- monoclinic YIn3S6 (P2_1/m, No. 11), missing sulfur atom, 2e site (0.1, 0.25, 0.45): r2SCAN with HSE06 band edges (remark: further charges may be stable) trap level Et − Ev (2+/0) 1.24 eV, trap depth Ec − Et (2+/0) 0.74 eV
- cubic FeSi64 (110) surface (P-43m, No. 215), terminated by 16 Si over 16 Si and 16 Si, from the bulk band edges: r2SCAN meta-GGA valence band maximum below the vacuum level 5.23 eV
- Na3La9O3(BO3)8 (P-62m), (10-10) surface, ending in half a plane of O over 2 La: r2SCAN meta-GGA surface formation energy 1.28 J m-2
- cinnabar (mercuric sulfide) (P3_221, No. 154), (11-20) slab, terminated by S over 2 Hg, from the bulk band edges: r2SCAN+rVV10 valence band maximum below the vacuum level 6.28 eV [lab value: HgS (phase not stated): ionisation energy = 5.9 eV (photoelectric threshold)]
- wurtzite beryllium telluride (10-10) surface, terminated by BeTe over BeTe, from the bulk band edges: r2SCAN meta-GGA valence band maximum below the vacuum level 5.33 eV
- BaAg2MgV2O8 (P-3), Ba on Ag's site: r2SCAN with HSE06 band edges (remark: further charges may be stable) unpaired-spin count for q = +1 0.00, unpaired-spin count for q = 0 1
- monoclinic Hf2NbSe6 (C2/m, No. 12): r2SCAN+rVV10 DOS at the Fermi level (SOC included) 0.35 per eV per atom
- rhombohedral CuGePS (R3m, No. 160), vanadium on the copper site: r2SCAN with HSE06 band edges (remark: further charges may be stable) trap level Et − Ev (2+/+) 0.25 eV, trap depth Ec − Et (2+/+) 0.39 eV
- trigonal Bi2Mg4O9 (P-3c1, No. 165), nickel on the magnesium site, 4d position, fractional coordinates 1/3, 2/3, 0.02: r2SCAN with HSE06 band edges unpaired-spin count for q = +2 0.00, unpaired-spin count for q = +1 1, unpaired-spin count for q = 0 2
- orthorhombic Au2(SeO3)2(SeO4) (Cmc2_1, No. 36): r2SCAN+rVV10 ΔHf -0.53 eV atom⁻¹
- cubic BaSrMnWO6 (100) surface (F-43m, No. 216), terminated by MnWO4 over O, from the bulk band edges: HSE06 hybrid DFT valence band maximum below the vacuum level 5.74 eV
- tetragonal ordered GaSb0.75As0.25 (I-42m, No. 121), magnesium on the gallium site, growth conditions most conducive to defect formation: r2SCAN+rVV10 with HSE06 band edges defect formation energy at the valence band maximum (q = 0) 0.92 eV, defect formation energy at the valence band maximum (q = -1) 0.94 eV